DFT results

r2SCAN+rVV10 gives the (110) surface of TlBi2Te (P4/mmm) a WF of 4.6 eV.
a fit to the RPA's screening (on r2SCAN's bands) predicts that ZrOTe (P4/nmm, no. 129) has a reciprocal screening length of 1.29 Å⁻¹.
Boltzmann equation in r2SCAN+rVV10 gives AuKSe2 (P4/mbm, no. 127) an off-diagonal fraction κ_OD/κ_L at 300 K (BTE, r2SCAN) of 2.50 %, a κ_ph anisotropy ratio (max/min, 300 K, r2SCAN-BTE) of 9.17, a smallest eigenvalue of the κ_L tensor at 300 K (r2SCAN-BTE) of 0.83 W/(m·K), a ⟨Γ/ω⟩ (phonon BTE, r2SCAN, 300 K) of 2.63 % and an isotropic average of the lattice thermal conductivity tensor at 300 K (Boltzmann transport, r2SCAN meta-GGA) of 3.11 W/(m·K).
DFT (r2SCAN) gives orthorhombic In2Ba2O5 a compression modulus of 103 GPa.
DFT (r2SCAN) predicts that CrNiO4 (Cmcm, no. 63) has a ΔE_f of -1.7 eV atom⁻¹.
HSEsol gives TaCu3Te4 (P-43m, no. 215) a ΔE_f of -0.4 eV atom⁻¹.
r2SCAN+U predicts that WCaO4 (I4_1/a, no. 88) has a r2SCAN+U phonon thermal conductivity in the a direction at 300 K from Boltzmann transport theory of 2.88 W/(m·K), a b-axis κ_L at 300 K from the phonon BTE with r2SCAN+U of 2.88 W/(m·K), a κ_L along c at 300 K (r2SCAN+U, phonon BTE) of 2.56 W/(m·K), a r2SCAN+U Boltzmann-transport lattice thermal conductivity κ_l along the highest-κ direction at 300 K of 2.88 W/(m·K), a MFP above which phonons contribute half of κ_L at 300 K from the Boltzmann transport equation with r²SCAN+U of 10.4 nm and a κ_l,avg (300 K, isotopically pure, BTE, r²SCAN+U) of 2.78 W/(m·K). When it is measured, the thermal conductivity is 4.6 W/(m K) (single crystal).
r2SCAN+U predicts that Cs4FeMo3O12 (Cc) (remark: without LO-TO splitting) has a highest Γ-point phonon frequency of 955 1/cm.